Calculated properties

Q: What does r²SCAN+U give for CoTl2F4 (#12)?
A: The average QTAIM atomic volume of Tl is 27.5 Å³, the average QTAIM atomic volume of Co is 8.8 Å³ and the average QTAIM atomic volume of F is 13.4 Å³.

Task: estimate the DFT-r2SCAN result for Pd3As2O8 (#2).
Answer: average QTAIM atomic volume of Pd 18.4 Å³, average QTAIM atomic volume of As 8.2 Å³ and average QTAIM atomic volume of O 14.2 Å³

Task: estimate the DFT-r2SCAN result for Ca2ZnPN (P21/m).
Answer: average QTAIM atomic volume of Ca 13.5 Å³, average QTAIM atomic volume of Zn 15.5 Å³, average QTAIM atomic volume of P 32.8 Å³ and average QTAIM atomic volume of N 18.2 Å³

Task: estimate the DFT-r2SCAN result for Zr6C3O2N (C2/m).
Answer: average QTAIM atomic volume of Zr 11.9 Å³, average QTAIM atomic volume of C 14.0 Å³, average QTAIM atomic volume of O 12.3 Å³ and average QTAIM atomic volume of N 13.4 Å³